First-principles data

When hexagonal PtS₂ (space group P6₃mc) is calculated with r2SCAN+rVV10 and r2SCAN, the electron Frohlich coupling is 0.057, the electron polaron binding is 2.3 meV, the electron polaron mass is 0.33 m_e, the hole Frohlich coupling is 0.195, the hole polaron binding is 7.9 meV and the hole polaron mass is 2.2 m_e.
We ran r2SCAN+rVV10 and r2SCAN on orthorhombic PbO (space group Pnma) and found that its electron Frohlich coupling is 1.13, its electron polaron binding is 53 meV, its electron polaron mass is 0.38 m_e, its hole Frohlich coupling is 2.74, its hole polaron binding is 132 meV and its hole polaron mass is 3.2 m_e.
When orthorhombic LaYS₃ (space group Pnma) is calculated with r²SCAN, the electron Frohlich coupling is 1.21, the electron polaron binding is 45 meV, the electron polaron mass is 0.58 m_e and the mean longitudinal polar phonon is 37 meV.
We ran r2SCAN+rVV10 and r2SCAN on tetragonal BiIn₂Te₄ (space group P4/nnc) and found that its electron Frohlich coupling is 0.745, its electron polaron binding is 11 meV, its electron polaron mass is 0.36 m_e, its hole Frohlich coupling is 0.955, its hole polaron binding is 15 meV and its hole polaron mass is 0.59 m_e.
We ran r2SCAN+rVV10 and r2SCAN on altaite (PbTe) and found that its electron Frohlich coupling is 0.473, its electron polaron binding is 7.0 meV, its electron polaron mass is 0.16 m_e, its hole Frohlich coupling is 0.434, its hole polaron binding is 6.4 meV and its hole polaron mass is 0.13 m_e.
We ran r²SCAN on olivine-type Mg2SiS4 (space group Pnma) and found that its electron Frohlich coupling is 1.29, its electron polaron binding is 62 meV, its electron polaron mass is 0.60 m_e, its hole Frohlich coupling is 1.88, its hole polaron binding is 91 meV and its hole polaron mass is 1.5 m_e.
We ran r2SCAN+rVV10 and r2SCAN on monoclinic IO₂ (space group P2₁/c) and found that its electron Frohlich coupling is 2.65, its electron polaron binding is 117 meV, its electron polaron mass is 1.9 m_e, its hole Frohlich coupling is 2.48, its hole polaron binding is 109 meV and its hole polaron mass is 1.6 m_e.
We ran r2SCAN+rVV10 and r2SCAN on monoclinic Hf₂TeS₆ (space group C2/m) and found that its electron Frohlich coupling is 1.85, its electron polaron binding is 54 meV, its electron polaron mass is 0.97 m_e, its hole Frohlich coupling is 2.31, its hole polaron binding is 66 meV and its hole polaron mass is 1.7 m_e.
When Sr3Si2As4 (space group C2/c) is calculated with r2SCAN+rVV10 and r2SCAN, the electron Frohlich coupling is 0.872, the electron polaron binding is 21 meV, the electron polaron mass is 0.49 m_e, the hole Frohlich coupling is 0.861, the hole polaron binding is 21 meV and the hole polaron mass is 0.51 m_e.
We ran r²SCAN on orthorhombic Lu₅Y₃O₁₂ (space group I2₁2₁2₁) and found that its electron Frohlich coupling is 1.78, its electron polaron binding is 129 meV, its electron polaron mass is 0.68 m_e, its hole Frohlich coupling is 5.41, its hole polaron binding is 416 meV and its mean longitudinal polar phonon is 71 meV.
We ran r²SCAN on tetragonal LiCa₂C₃H (space group P4/mbm) and found that its electron Frohlich coupling is 2.72, its electron polaron binding is 137 meV, its electron polaron mass is 2.3 m_e, its hole Frohlich coupling is 1.47, its hole polaron binding is 73 meV and its hole polaron mass is 0.50 m_e.
We ran r²SCAN on Na5Ho4Si4O16F (space group I-4) and found that its electron Frohlich coupling is 2.82, its electron polaron binding is 167 meV, its electron polaron mass is 0.89 m_e, its hole Frohlich coupling is 10.5 and its mean longitudinal polar phonon is 57 meV.
When Ga3VO7 (space group R3m) is calculated with r²SCAN, the electron Frohlich coupling is 6.02, the hole Frohlich coupling is 3.46, the hole polaron binding is 259 meV, the hole polaron mass is 5.2 m_e and the mean longitudinal polar phonon is 71 meV.
When rhombohedral Cu₃ScS₃ (space group R3̄) is calculated with r²SCAN, the electron Frohlich coupling is 0.949, the electron polaron binding is 35 meV, the electron polaron mass is 1.2 m_e, the hole Frohlich coupling is 0.665, the hole polaron binding is 25 meV and the hole polaron mass is 0.68 m_e.
When orthorhombic LiTbO₂ (space group Pnma) is calculated with r²SCAN, the electron Frohlich coupling is 3.09, the electron polaron binding is 223 meV, the electron polaron mass is 2.2 m_e and the mean longitudinal polar phonon is 70 meV.
We ran r²SCAN on SrMg5P4 (space group P-3m1) and found that its electron Frohlich coupling is 1.18, its electron polaron binding is 45 meV, its electron polaron mass is 0.63 m_e, its hole Frohlich coupling is 1.11, its hole polaron binding is 42 meV and its hole polaron mass is 0.52 m_e.